Calculated properties

When an I atom (bonded to 3 Ru of the surface) of reacted HI (split into I (on Ru) and H (on Ru)) on clean Ru(0001) (adsorbed at a surface density of 0.99 × 10¹⁴ per cm²) is calculated with RPBE ΔSCF on r2SCAN+rVV10 geometries (remark: not checked against measurements; other products may be lower), the I 3d5/2 core-level shift (CLS) from I bound to H in gas-phase HI after conversion to the vacuum scale by adding the adsorbate-free surface's work function is -2.70 eV.
When the gas-phase dissociation ZrCpF3⁻ → ZrCpF2⁻ + F is calculated with ωB97M-V//ωB97X-D3(BJ) (remark: not checked against measurements), the fragmentation energy at 0 K is 6.19 eV.
When a Cu-on-Mo substitution in MoP (molybdenum monophosphide) (P-6m2) is calculated with RPBE on r2SCAN geometries (remark: not checked against measurements), the heat of solution of copper (references: bulk Cu and bulk Mo) is 2.28 eV.
When an O atom (bonded to 1 Ga and 2 Zn; 3.06 Å from the defect) at an O vacancy (charge +2; the missing O was bonded to 1 Ga and 3 Zn; nearest metals Zn at 1.8 Å, Ga at 2.0 Å, Zn at 2.8 Å, Zn at 2.8 Å and In at 3.5 Å) in amorphous InGaZnO4 with a low mass density of 5.24 g cm⁻³ is calculated with r2SCAN meta-GGA (remark: not checked against measurements; a learned potential made the glass; includes a lasting rearrangement of the glass; without the cell's charged background, about 0.2 eV higher per unit of positive charge; with the core hole its sign may differ), the O 1s XPS binding energy shift (initial-state approximation) referenced to the mean of all O sites in the defect-free film is -0.02 eV and the ΔEB(O 1s, initial state) with respect to the same site in the defect-free cell is 0.30 eV.
We ran r2SCAN molecular dynamics on one impact of a neutral 15 eV Ar atom on ML MoS2 (incident along the normal, aimed at a point 0.1 Å from the highest Mo atom, on a line that passes 1.77 Å from S at the top and 1.80 Å from S at the top, slab at 0 K, depths below the host's highest atom, negative above it) (remark: one trajectory, not a mean) and found that its potential energy gained by the system at time 75.4 fs is 9.59 eV, its potential energy gained by the system at time 93.7 fs is 8.66 eV, its potential energy gained by the system at time 109.1 fs is 4.82 eV, its potential energy gained by the system at time 123.8 fs is 3.64 eV, its potential energy gained by the system at time 166.7 fs is 5.86 eV and its potential energy gained by the system at time 377.2 fs is 5.74 eV.
When the reaction Ti-O + H2 → Ti-H + H-O of one molecule with one Ti-O bond in TiO2 (amorphous) (for one representative 1.92 Å Ti–O bond, attacked Ti coordinated by 6 O, leaving O by 3 Ti, at 102° and 160° to the breaking bond) is calculated with r2SCAN on r2SCAN+rVV10 geometries (remark: not checked against measurements; a learned potential made the glass; the search is unsure in glasses with a metal), the E(pre-reaction complex) − E(empty glass) − E(free molecule) is 0.48 eV.
We ran RPBE-D3//r2SCAN+rVV10 on SiMe3(NHSiMe3) adsorbed on β-Si3N4(0001) with 6.0 OH and 6.0 NH per nm² (coverage 0.67 per nm², intact) (remark: not checked against measurements; the surface is metastable, as it has a lower form) and found that its E_slab+ads − E_slab − E_ads,free is -0.82 eV.
We ran r2SCAN meta-GGA on an O atom (bonded to 1 In and 3 Zn; 3.48 Å from the defect) at interstitial H (charge -1; as a hydroxyl; nearest metals Zn at 2.5 Å, Zn at 2.5 Å, In at 2.5 Å, Zn at 2.6 Å and Zn at 2.8 Å) in amorphous ternary oxide containing indium and zinc in a mole ratio of 1 to 2 (remark: such values missed their lab check; a learned potential made the glass; metals trap two of the electrons, and in HSE06 such forms are almost never as stable as charge +1) and found that its C_Q (e²qQ/h) of ¹⁷O is 2.19 MHz and its EFG tensor asymmetry is 0.02.
When layered hexagonal Al0.67Sc0.33N alloyed with Mg and Ti (8.33% and 8.33% of the cation sublattice, respectively), flat layers imposed (σ = 0, single SQS configuration, Al24Sc16Ti4Mg4N48) is calculated with r2SCAN+rVV10, the effective number of nearest neighbors of Mg is 4.8, the average bond length lav of Mg is 2.119 Å, the effective number of nearest neighbors of N is 4.5 and the average bond length lav of N is 2.030 Å.
We ran rev-vdW-DF2 on diffusion of H toward the bulk at the Al/Ni-terminated NiAl(110) surface (H coverage 1.4 × 10¹⁴ cm⁻², on-surface → subsurface (to 2.15 Å depth), lowest-energy site for each) (remark: not checked against measurements) and found that its overall energy barrier without zero-point correction is 1.24 eV, its zero-point energy (ZPE) contribution to the activation barrier is 0 eV and its pre-exponential factor at 300 °C is 7.4e+12 s⁻¹.
When the reaction O-H* + Ru(EtCp)2 → O-Ru(EtCp)* + EtCpH (Ru(EtCp)2 = bis(ethylcyclopentadienyl)ruthenium) at a full inhibitor layer of acetylacetone (enol) (bound by Hacac + OH* → C5H7O2* + H2O; 3.3 per nm²) on a-HfO2 slab with 6.7 surface OH per nm² (surface cell area 1.19 nm², p = 10 Pa) is calculated with transition-state theory on ωB97M-V//r2SCAN+rVV10 (remark: not checked against measurements; a higher saddle may lie on the way; a surface atom is drawn up, over an unknown barrier; an unconfirmed saddle; crowded by its periodic images; one patch of a glass that a learned potential made; with estimated vibrations), the Ea(from adsorbed state, 250 °C) in the Arrhenius rate law is 5.00 eV and the base-10 logarithm of the unimolecular rate constant from the adsorbed state in s⁻¹ at 250 °C is -35.7.
When a Ga atom (bonded to 4 O; 3.91 Å from the defect) at interstitial H (charge -1; as H on metal; nearest metals In at 1.8 Å, In at 1.9 Å, Ga at 3.1 Å, In at 3.2 Å and In at 3.4 Å) in amorphous ternary oxide containing indium and gallium in a mole ratio of 3 to 1 is calculated with r2SCAN meta-GGA (remark: such values missed their lab check; a learned potential made the glass; usually not the lowest form at this charge; includes a lasting rearrangement of the glass), the ⁷¹Ga quadrupole coupling constant (C_Q) is 17.7 MHz and the EFG tensor asymmetry is 0.53.